Calculated properties

beryllium selenide (space group P-3m1) was studied in HSE06+D3, where its lattice parameter along the a axis equals 3.619 Å, its c-axis lattice parameter equals 6.488 Å, its ρ equals 3.971 g/cm³, its average nearest-neighbor distance equals 2.213 Å and its average bond length from Se to its 4 closest atoms equals 2.234 Å. Experimentally, BeSe (sphalerite, F-43m) has a density of 4.315 g/cm³. GaCu4Y5(110) (space group P4/mmm) (7.3 Å film) was studied in r2SCAN, where its density of states within about 0.2 eV of the Fermi energy equals 0.788 states/eV per atom. HfIn2O5(001) (space group Cmcm) (10.7 Å film) was studied in MVS, where its calculated minimum direct band gap equals 3.092 eV. Within r2SCAN, neutral Ge_Sn (next to 2 Ge and 2 Si) in Si5Ge3Sn2 (space group Imm2) (30-atom cell) is found to have an average nearest-neighbor outward relaxation at the defect site of -0.134 Å and a displacement d_max of the most displaced host atom of 0.135 Å. AlSc4Mg3(110) (space group P4/mmm) (12.3 Å film) was studied in PBEsol, where its density of states within about 0.2 eV of the Fermi energy equals 1.259 states/eV per atom. WTa5(110) (space group P4/mmm) (6.9 Å film) was studied in HISS, where its calculated VBM–CBM gap equals 0.00 eV. W_V (site 1 of 2) in V3CaSb4 (space group Fmmm) (1 in 12) was studied in PBEsol, where its substitution energy equals 1.17 eV. Within LDA, Al_Si (site 4 of 4) in TiSi4C5 (space group Cm) (1 in 12) is found to have a calculated largest Eg near the Fermi energy of 1.260 eV and a calculated gap between the highest occupied and lowest unoccupied levels of 0.000 eV. Within TASK, a free-standing 2D crystal of Pt3HfS8 (space group C2/m) (2 layers) is found to have an electron affinity (EA) of 4.97 eV. Pb2InLiO6 (space group R3) was studied in HSE06, where its calculated largest Eg near the Fermi energy equals 1.663 eV and its calculated gap between the highest occupied and lowest unoccupied levels equals 1.663 eV. Within r2SCAN, a neutral Na vacancy (site 2 of 2) in KNa2AcI6 (space group R3) (30-atom cell) is found to have a cell spin magnetic moment of 1 μ_B and a highest spin moment of any atom of 0.126 μ_B. Within M06-SX, SnCu2MgTe4 (space group I-42m) (remark: doubtful) is found to have a calculated largest Eg near the Fermi energy of 1.152 eV. Zn2Sn4Cd2O7N (space group Cm) (middle pair) was studied in r2SCAN+D3(BJ) (remark: doubtful: the reference from which the result counts may be unsound), where its binding energy Eb of the defect pair (negative for attraction) equals -0.784 eV. In3GaTe4 (space group R-3m) was studied in HSE06, where its calculated VBM–CBM gap equals 0.00 eV. Within r2SCAN, neutral Mo_Ta in a sheet of MoTaSe4 (36-atom cell) is found to have a work function φ of 5.59 eV. Within MACE-MPA-0 (machine-learned potential), CaCuAl (space group I4/mmm) is found to have an elastic stiffness constant C44 of 26.50 GPa, a polycrystalline Poisson's ratio ν (Hill average) of 0.262, a longitudinal sound speed in the polycrystalline material of 5.073 km/s, a polycrystalline shear wave velocity of 2.882 km/s and a Debye temperature from elastic constants of 340.7 K.